First-principles data

According to transition-state theory on rev-vdW-DF2//r2SCAN+rVV10, the reaction MoCl5 → MoCl4* + Cl* at a full inhibitor layer of aniline (bound by aniline → C6H6N* + ½ H2; 3.3 per nm²), less one molecule per cell, on pristine Ru(10-10) (0.92 nm² cell, gas at 10 Pa) (remark: not checked against measurements; its electronic state is in doubt; r2SCAN+rVV10's magnetism here may be an artefact; the inhibitors move aside, over an unknown barrier; the product can fall back, so it assumes a further step that takes 1 s; with estimated vibrations) has a log10 of the net rate per site in s⁻¹ at 250 °C, ignoring competing reactions of -0.2, a log10 of the net rate per site in s⁻¹ at 400 °C, ignoring competing reactions of -0.1 and a log10 of the net rate per site in s⁻¹ at 550 °C, ignoring competing reactions of -0.1.
According to ωB97M-V//r2SCAN+rVV10, H2 adsorbed on a-HfO2 with 6.7 OH groups per nm² after chemisorption of Ru(DMBD)(CO)3 as Ru(DMBD)(CO)2* with loss of CO (1.19 nm² cell) (remark: not checked against measurements; one patch of a glass that a learned potential made; the precursor's own reaction is doubtful) has a molecular adsorption energy (negative if bound) of -0.12 eV.
According to transition-state theory on r2SCAN+rVV10, the reaction [C2H3O2]* + Mo(MeCp)(CO)2(NO) → [C2H3O2]Mo(MeCp)(CO)(NO)* + CO (Mo(MeCp)(CO)2(NO) = dicarbonyl(methylcyclopentadienyl)(nitrosyl)molybdenum) at a full inhibitor layer of acetic acid (bound by AcOH + OH* → C2H3O2* + H2O; 3.4 per nm²) on amorphous SiO2 surface bearing 4.1 OH groups per nm² (1.45 nm² cell, gas at 10 Pa) (remark: not checked against measurements; from a constrained structure, not a true saddle; one patch of a glass that a learned potential made; the slab has a lower form; with estimated vibrations) has a log10 of the net rate per site in s⁻¹ at 150 °C, ignoring competing reactions of -11.7, a log10 of the net rate per site in s⁻¹ at 250 °C, ignoring competing reactions of -9.7 and a log10 of the net rate per site in s⁻¹ at 350 °C, ignoring competing reactions of -8.3.
According to RPBE//r2SCAN+rVV10, (1-ethyl-1,4-cyclohexadiene)(ethylbenzene)ruthenium adsorbed on TiN(111) with a full monolayer of O at the next-layer N lattice sites and 1/3 ML H bonded to O (0.93 nm² cell) (remark: not checked against measurements; crowded by its periodic images) has a molecular adsorption energy (negative if bound) of 0.50 eV.
At the transition-state theory on optB88-vdW//r2SCAN+rVV10 level, tetrakis(dimethylamido)hafnium adsorbed on a full inhibitor layer of (dimethylamino)dimethyl(octyl)silane (bound by SiMe2(nOct)(NMe2) → SiC11H26N* + CH3*; 1.3 per nm²), less one molecule per cell, on pristine W(110) (1.48 nm² cell) (remark: not checked against measurements; with estimated vibrations) shows an Arrhenius activation energy of molecular desorption at 250 °C of 1.21 eV, a log10 of the molecular desorption rate constant in s⁻¹ at 150 °C of 4.6, a log10 of the molecular desorption rate constant in s⁻¹ at 250 °C of 7.4 and a log10 of the molecular desorption rate constant in s⁻¹ at 350 °C of 9.3.
At the r2SCAN+rVV10 level, the reaction Hf(OiPr)4 → C12H27HfO4* + H* (by C-H scission; Hf(OiPr)4 = tetraisopropoxohafnium) on bare Cu(111) (1.48 nm² cell) shows a zero-point energy correction to the transition-state energy relative to the separated reactants of -0.23 eV.